With r2SCAN with half a core hole, we obtain for an O atom (neighbours Ga at 1.86 Å (which has 4 O), In at 2.09 Å (5 O), In at 2.14 Å (6 O)) in amorphous InGaZnO4 (defect-free, quenched sample 8, 1 eV broadening, energy scale calibrated to ZnO's measured peak) (remark: such values missed their lab check; a learned potential made the glass) a rising-edge energy at 0.25 Mb in the O K-edge absorption spectrum of 531.46 eV, a spectral centroid E<sub>c</sub> of the oxygen K-edge absorption in the range 528 to 548 eV of 538.92 eV, a photon energy of the 1st of 3 absorption maxima at the oxygen K edge of 533.3 eV, an energy of the 2nd of 3 maxima in the oxygen K-edge X-ray absorption spectrum of 538.5 eV and a position of the 3rd of 3 oxygen K-edge X-ray absorption peaks of 540.8 eV.

With PBEsol on HSE06 geometries, we obtain for a Re dopant on a Si site in alpha-quartz silica (spin-2 center in the -1 charge state, symmetry close to C2) (remark: the ground state is unsure) a total spin population on the O atoms of 0.91 electrons, a total spin population on the Re atoms of 3.02 electrons and a total spin population on the Si atoms of 0.07 electrons.

Calculations on an interstitial Cl atom in silicon (Si) (q = +1, defect density 1×10²⁰ cm⁻³, without phonon-carrier scattering) with HSE06 (partly with r2SCAN force constants) + T-matrix and Boltzmann transport (remark: the same calculation in r2SCAN missed its lab check on dopants that give free carriers; from a small supercell, whose images affect the defect strongly; rough, as an atom is too loosely held to be harmonic) yield a reduction in lattice thermal conductivity at room temperature of 42 % and a 1/κ<sub>defective</sub> − 1/κ<sub>pristine</sub> at room temperature of 4.1 m K/kW.

Calculations on the reaction O-H* + Mo(NtBu)2(NMe2)2 → O-Mo(NtBu)(NHtBu)(NMe2)2* (Mo(NtBu)2(NMe2)2 = bis(tert-butylimido)bis(dimethylamido)molybdenum) on amorphous MoO<sub>3</sub> with 4.1 OH/nm² (model of the native oxide on Mo) (1.46 nm² periodic slab, gas held at 10 Pa) with transition-state theory on rev-vdW-DF2//r2SCAN+rVV10 (remark: this method missed its lab check on sticking probabilities; a lower path may exist; an electron probably moves on adsorption; one patch of a glass that a learned potential made; the adsorbed molecule is an ion; the product can fall back, so it assumes a further step that takes 1 s; with estimated vibrations) yield a log10 of the site-normalized net reaction rate in s⁻¹ at 150 °C, with competing channels neglected of 2.5, a log10 of the site-normalized net reaction rate in s⁻¹ at 250 °C, with competing channels neglected of -1.8, a log10 of the site-normalized net reaction rate in s⁻¹ at 350 °C, with competing channels neglected of -4.6 and a log10 of the site-normalized net reaction rate in s⁻¹ at 450 °C, with competing channels neglected of -6.7.

With DFT-PBEsol, we obtain for monolayer NbOCl<sub>2</sub> in the NbOI<sub>2</sub> structure (subjected to -4% biaxial strain, after structural optimization of a polar input geometry) (remark: the same calculation in r2SCAN+rVV10 missed its lab check; it has no polar well) a polar displacement of the metals along the metal-oxygen chain axis of 0.000 Å.

Calculations on an isolated neutral Cr–Ru atom pair (lowest of the calculated electronic states) with scalar-relativistic r2SCAN yield a gap from the lowest to the next electron configuration found with the atoms 2 Å apart of 0.02 eV.

Calculations on an O atom (bonded to 3 In and 1 Ga at 1.95 to 2.27 Å) in amorphous In-Ga-Zn oxide (In:Ga:Zn = 3:1:2) (defect-free, quenched sample 7) with r2SCAN with semicore states (remark: such values missed their lab check; a learned potential made the glass) yield a ¹⁷O quadrupole coupling C_Q (eQV_zz/h) of 3.28 MHz.

With transition-state theory on optB88-vdW//r2SCAN+rVV10, we obtain for HfCl4 adsorbed on a full inhibitor layer of 1,3-diisopropylimidazol-2-ylidene (bound by IiPr → C9H15N2* + ½ H2; 1.3 per nm²), less one molecule per cell, on bare W(110) (1.48 nm² cell) (remark: not checked against measurements; with estimated vibrations) an Arrhenius desorption activation energy of the intact molecule at 250 °C of 2.88 eV, a log10 of the molecular desorption rate constant in s⁻¹ at 150 °C of -16.0, a log10 of the molecular desorption rate constant in s⁻¹ at 250 °C of -9.4 and a log10 of the molecular desorption rate constant in s⁻¹ at 350 °C of -5.0.

Calculations on a 3-atom Au cluster on Cu(100) (lowest flat-lying form) with r2SCAN+rVV10 yield a minimum Au–Au distance within the cluster of 2.69 Å, a nearest-neighbour distance to surface Cu of 2.52 Å, an overall charge state of the cluster from Bader charge analysis of -0.94 e, a net Hirshfeld spin moment of the cluster of 0.0 μ_B and a binding energy of the cluster to the surface, relative to the free cluster in the same frozen geometry (positive if bound) of 8.05 eV.

Calculations on the Cl_O defect in a-In-Ga-Zn-O with a cation ratio of In:Ga:Zn = 3:1:1 (where the host O had one 1.83 Å bond to Ga and two bonds to In of 2.07 and 2.20 Å) with DD-PBE0 (remark: a learned potential made the glass; not checked against measurements; one site in one model; includes a lasting rearrangement of the glass) yield a (-1/+1) thermodynamic transition level below the conduction band edge of -0.62 eV.

With r2SCAN+rVV10//rev-vdW-DF2, we obtain for the AlCl/Ni(111) adsorption system (remark: the same calculation in rev-vdW-DF2 missed its lab check on binding energies) a free energy of adsorption with harmonic vibrational contributions at 200 °C and 10 Pa of -2.13 eV, a free energy of adsorption with harmonic vibrational contributions at 300 °C and 10 Pa of -1.90 eV and a free energy of adsorption with harmonic vibrational contributions at 400 °C and 10 Pa of -1.67 eV.

Calculations on gaseous MoO2(NHSi(OSiH3)3)Br with ωB97X-D3(BJ) yield an electric dipole moment of 3.37 D.

With ωB97M-V/SMD//B3LYP-D4 with 12 explicit outer waters, we obtain for the conversion of [ReO<sub>2</sub>(O<sub>2</sub>)(OH)(H<sub>2</sub>O)] to [ReO<sub>3</sub>(O<sub>2</sub>)]⁻ in water by H⁺ dissociation coupled with H<sub>2</sub>O elimination (ligand, in any protonation state: peroxide) (remark: this method missed its lab check; the method's mean absolute error on like measurements is 1.6 log units; a species may have a lower form; a species often fell apart among outer waters) a −log₁₀ K<sub>a</sub> (T = 25 °C) of -2.2 and a Δ<sub>r</sub>G° at 25 °C of -12.7 kJ mol⁻¹.

Calculations on the aqueous Ge(OH)<sub>3</sub>-SiH<sub>3</sub> + HF reaction (Ge–Si cleavage, SiGe cluster model) (1 M etchant, 3 more waters treated explicitly, associative channel) with ωB97M-V/SMD//B3LYP-D4 (remark: this method missed its lab check; ωB97M-V's barriers for Ge and SiGe are far above those from measured etch rates) yield a ΔG‡ component at 25 °C from the electronic energy in vacuum of 136.9 kJ mol⁻¹, a continuum solvation term of the activation Gibbs energy ΔG‡ at 25 °C of -17.5 kJ mol⁻¹, a zero-point vibrational energy (ZPVE) contribution to the Gibbs energy of activation at 25 °C of 2.3 kJ mol⁻¹, a thermal enthalpy contribution to ΔG‡ at 25 °C of -0.4 kJ mol⁻¹ and a −TΔ‡S (25 °C) of 49.2 kJ mol⁻¹.

With ωB97X-D3(BJ), we obtain for gaseous BCl2(NSi2H6) (name: dichloro(disilylamino)borane) a charge on the B atom from Hirshfeld population analysis (HPA) of 0.19 e, a Hirshfeld (stockholder) charge of each Cl atom of -0.05 e and a Hirshfeld charge on the disilylamido ligand of -0.08 e.

With scalar-relativistic MP2, we obtain for an isolated neutral K–Ti atom pair (lowest electronic state found, relative to the separated-atom limit) (remark: not checked against measurements; less sure, as one determinant describes the pair poorly) an interaction energy at a separation of 0.5 Å of 889.1 eV, an interaction energy at a separation of 2 Å of 2.563 eV, an interaction energy at a separation of 2.2 Å of 1.581 eV, an interaction energy at a separation of 2.4 Å of 1.019 eV, an interaction energy at a separation of 2.6 Å of 0.654 eV and an interaction energy at a separation of 2.8 Å of 0.415 eV.

Calculations on CH<sub>3</sub>CH* -> CH<sub>2</sub>CH* + H* on γ-TiAl(110) with Al termination with RPBE//rev-vdW-DF2 (remark: not checked against measurements) yield a surface reaction energy ΔE, each adsorbate in its own cell of 0.16 eV.

With rev-vdW-DF2, we obtain for Me-amd adsorbed on Si-terminated CoSi2(111) (Me-amd: N,N'-dimethylacetamidinate) a q<sub>Bader</sub>(ads) of -0.65 e, an adsorption-induced work function change at a coverage of one adsorbate per 1.12 nm² of -1.36 eV and a wavenumber of the stiffest harmonic adsorbate mode of 3086 cm⁻¹.

With ωB97M-V//ωB97X-D3(BJ), we obtain for the gas-phase dissociation RhCp(C2H4)2⁻ → RhCp(C2H4)⁻ + C2H4 (remark: not checked against measurements; the ion is at best metastable) a reaction energy for dissociation at 0 K of 0.43 eV.

With r2SCAN+rVV10, we obtain for a substrate-free ZrO<sub>2</sub> film with a thickness of 8 cation layers, cut parallel to the (101) plane of the polar Pca21 crystal (bare surfaces, in-plane lattice vectors optimized, as-cleaved areas, polar c-axis, faces assigned from the as-cleaved polarization) (remark: not checked against measurements; the film left that phase as it relaxed, and what it became depends on the search) an average M–O_2c bond length on the positive polar face of 2.02 Å, an average Bader charge of 2-fold coordinated O on the positive polar surface of -1.31 e, an average M–O_3c bond length on the positive polar face of 2.11 Å and an average Bader charge of 3-fold coordinated O on the positive polar surface of -1.30 e.

With DFT (r2SCAN), we obtain for interstitial Cu at the As core of the Lomer edge dislocation in GaAs (F-43m) (Burgers vector 1/2⟨110⟩, line along ⟨110⟩, glide plane (001), core structure: 5/7 ring, one defect per 16.0 Å of line) (remark: this method missed its lab check in Si; includes the potential of a charged line, which depends on the cell; the crystal between the cell's cores is strongly sheared) a binding energy to the dislocation (positive = attractive) at a Fermi level 0.24 eV above the VBM of 0.15 eV and a binding energy to the dislocation (positive = attractive) at a Fermi level 0.37 eV above the VBM of 0.26 eV.

With r2SCAN with spin–orbit coupling + Boltzmann transport with a constant mean free path, we obtain for CaGe2 (P63mc) (r2SCAN structure) (remark: the same calculation in r2SCAN missed its lab check; the mean Hall coefficient's sign depends on the scattering that is assumed) an initial slope dρ_H/dB of the ordinary Hall resistivity for B ∥ a at 295 K (negative if electron-like) of -82.7 ×10⁻¹⁰ m³/C, an initial slope dρ_H/dB of the ordinary Hall resistivity at 295 K for B ∥ c (negative if electron-like) of -50.1 ×10⁻¹⁰ m³/C and a direction-averaged ordinary low-field Hall coefficient R<sub>H</sub> at 295 K (negative for electrons) of -71.9 ×10⁻¹⁰ m³/C.

Calculations on gaseous Si(SH)4 (name: tetrakis(sulfanyl)silane) with binary-encounter-Bethe (BEB) theory on Hartree-Fock orbitals with an ωB97M-V threshold (remark: not checked against measurements) yield a maximum total electron-impact ionization cross section of 18.3 Å² and an electron energy at the ionization cross section maximum of 62 eV.

Calculations on the 180° domain wall on (110) in tetragonal BaTiO3 (at -0.5% biaxial strain across the polar axis) with DFT (r2SCAN) (remark: the same calculation in r2SCAN+rVV10 missed its lab check) yield a DW width 2ξ from tanh fit of 3.1 Å.

With DFT-PBEsol, we obtain for random substitution of titanium by aluminum in cubic titanium nitride (TiN) (Fm-3m) (2.9 defects per 100 lattice sites, i.e. 6% of the Ti sublattice) a smallest nearest-neighbour separation between aluminum atoms of 2.92 Å, a minimum Al–Ti nearest-neighbor distance of 2.96 Å, a minimum Al–N nearest-neighbor distance of 2.02 Å, a smallest nearest-neighbour separation between titanium atoms of 2.92 Å, a minimum Ti–N nearest-neighbor distance of 2.07 Å and a smallest nearest-neighbour separation between nitrogen atoms of 2.80 Å.

With r2SCAN-D4//ωB97X-D3(BJ), we obtain for the gas-phase dissociation InMe2(nBu) → InMe(nBu) + CH3 (remark: not checked against measurements) a bond dissociation energy at 0 K of 2.42 eV.

With B3LYP-D4/C-PCM, we obtain for the first intermediate in the aqueous cleavage of the Si-Si bond of Si(SiH3)(OH)2-SiH3 (a cluster model of silicon) by HF2⁻ (3 further explicit waters, etchant at 1 mol/L, associative path; at this point: adduct) a d(Si–Si) for the bond to the leaving group of 2.358 Å, a length of the new Si-F bond of 1.810 Å and a new bond–leaving group bond angle of 92 deg.

Calculations on the O atom (of those within 4 Å) whose 1s level changes most at an O vacancy holding one H (charge -1; with two electrons trapped on metals) in amorphous In-Ga-O with In:Ga = 3:1 with r2SCAN ΔSCF (remark: not checked against measurements; a learned potential made the glass; most sites may ionize in a larger cell; some sites include a lasting rearrangement of the glass; most sites are probably less stable than at charge +1) yield an O 1s binding energy shift scatter (1σ, 9 sites) of 0.43 eV.

With r2SCAN+rVV10, we obtain for the reaction O-ZnEt* → O-ZnH* + CH2=CH2 (β-hydride elimination; following O-H* + ZnEt2 → O-ZnEt* + C2H6; the grafted Zn is bonded to one O and one OH of the surface) on hydroxylated wurtzite ZnO(0001), with 5.6 bridging OH per nm² (1.08 nm² cell) (remark: the polar slab has an unscreened field) a TS distance between the Zn and H atoms that become bonded of 1.88 Å, a transition-state interatomic distance of the C–H bond broken in the reaction of 1.62 Å, a transition-state interatomic distance of the Zn–C bond broken in the reaction of 2.11 Å and a lower bound on the TS imaginary frequency of 555 cm⁻¹.

Calculations on Se-substitutional Ni in freestanding ML 2H-MoSe<sub>2</sub> with hybrid DFT (HSE06) (remark: a hybrid suits the metal reservoir poorly; a lower bound, as the guest's own compounds aren't counted; not checked against measurements) yield a neutral dopant formation energy in Mo-rich conditions with fcc Ni as the dopant reference of 1.94 eV and a neutral dopant formation energy in Se-rich conditions with fcc Ni as the dopant reference of 3.09 eV.

With transition-state theory with Eckart tunneling on ωB97M-V//ωB97X-D3(BJ), we obtain for the gas-phase reaction SiCl3(CH2CH2CH3) + Si(OCH3)(OSiH3)3 → SiCl2(OCH3)(CH2CH2CH3) + SiCl(OSiH3)3 (second reactant: a molecular model of a methoxy group; surface modeled: silica) (remark: not checked against measurements; part of the path wasn't followed, so the barrier may be higher) a log10 of the per-collision reaction probability at 100 °C in the high-pressure limit of -22.1, a log10 of the per-collision reaction probability at 200 °C in the high-pressure limit of -19.3, a log10 of the per-collision reaction probability at 300 °C in the high-pressure limit of -17.4 and a log10 of the per-collision reaction probability at 400 °C in the high-pressure limit of -16.1.

Calculations on the first transition state in the aqueous cleavage of the Si-N bond of Si(OH)2-NH in the ring Si(OH)2NH(SiH2NH) (a cluster model of silicon nitride) by water (helped by H3PO4) (3 further explicit waters, etchant at 1 mol/L, associative path; at this point: Si-O forms) with B3LYP-D4/C-PCM yield a r(Si–N_leaving) of 1.713 Å, an imaginary frequency (absolute value) of 81 cm⁻¹, a r(Si–O, forming) of 3.029 Å and an angle between the incoming and leaving groups at the reaction center of 84 deg.